Crystal, Symmetry, Case, Theory, Remark, Result
SiC, F-43m, "P on C's site at the perfect screw dislocation, Burgers vector 1/2⟨110⟩, line along ⟨110⟩, core structure: glide set, reconstructed with a double period, one defect per 12.3 Å of line", r2SCAN, -, "d_NN(P), bulk, q = +1 2.15 angstrom; Löwdin atomic charge on P in the bulk (q = +1) -0.09 e"
Al(CH₃)₂_ad on the Al₃Sc(111) facet terminated by both Al and Sc and already bearing Br adatoms at an areal density of 8.6 nm⁻², -, 1.16 nm² cell, RPBE//rev-vdW-DF2, "the same calculation in rev-vdW-DF2 missed its lab check on clean surfaces; the layer rearranges into a higher form than its reference, and a lower one may exist; an adsorbed state may be short-lived; it binds differently on the clean surface", ΔE_ads relative to the clean surface (positive = weaker adsorption) 0.22 eV
HfZrO₄, Pc, "C–W defect pair (C_O–W_Hf), polar orthorhombic phase, Hf and Zr in alternate (001) planes, charge -1, spin 1/2, on the O site with 1 Hf and 2 Zr at a mean 2.11 Å, about C1 symmetry, nucleus: Zr with 6 O at 2.05 to 2.25 Å and 1 C at 2.22 Å, 3.17 Å from the atom with the most spin", PBEsol on HSE06 geometries, not checked against measurements, ⁹¹Zr quadrupole coupling constant C_Q 31.2 MHz
gas-phase reaction HfF₃I + HI → HfF₂I₂ + HF, -, -, ωB97X-D3(BJ), -, "Δ‡S at 298 K and 1 bar (singlet PES, referenced to separated reactants) -139.8 J/(mol K); change in zero-point energy on going from the free reactants to the singlet transition state -0.3 kJ/mol"
isolated Mg adatom at the A step of stepped Hf(0001) (square microfacet), -, -, transition-state theory on r2SCAN+rVV10 with PBEsol's prefactor, this method missed its lab check on barriers; the slab's magnetism may be an artefact, "jump rate per path parallel to the step at its foot, 25 °C 1.3e+08 s⁻¹; jump rate per path parallel to the step at its foot, 100 °C 1e+09 s⁻¹; jump rate per path parallel to the step at its foot, 250 °C 1.1e+10 s⁻¹; jump rate per path parallel to the step at its foot, 400 °C 4e+10 s⁻¹"
pristine Mo(110), -, "band of the C-H stretch of CH bonded to two C and two Mo (4 modes per cell) at the reacting site before the step C5H5* → C5H4* + H* (earlier: Cp is adsorbed alone), 1.1 nm² cell", rev-vdW-DF2, not checked against measurements, out-of-plane IR intensity per cell 1.0 km/mol
transition-state structure for O diffusing into NiSi(010) (Ni/Si termination), -, "axes b < a < c, the most weakly bound atom of an adsorbed layer of 5.2 O atoms/nm² (3 per cell), with the others left on the surface, between its most stable site on the surface and that up to 2.15 Å deep", rev-vdW-DF2, -, maximum displacement d_max of any host atom in response to all O in the supercell 1.22 angstrom; host-lattice strain energy per cell due to all O atoms 1.98 eV
"Se-doped AlN (P63mc, 2.78% of N sites substituted, 1.3×10²¹ cm⁻³)", -, "periodic array of neutral dopants, at the undoped r2SCAN lattice, site symmetry m, no spin-orbit coupling", r2SCAN, not checked against measurements, total magnetization per dopant atom 1 μB; Se local moment 0.00 μB; magnetic moment on the atoms neighboring Se 0.12 μB